Simulation summary

Q: What does r2SCAN+rVV10 give for the L12 Al3Sc(111) / one sheet of graphene / L12 Al3Sc(111) junction (listed from the bottom up, matched at 3:16:3 surface cells, strained by up to 0.9%, each crystal's close-packed rows turned from the last one's by 30° then 30°, the two leads aligned, taking the sheet's zigzag rows) (remark: an idealized interface)?
A: The net Bader charge per unit area of the lower Al$_3$Sc is 0.3 e/nm², the net Bader charge per area of the graphene is -0.6 e/nm² and the net Bader charge per unit area of the upper Al$_3$Sc is 0.3 e/nm².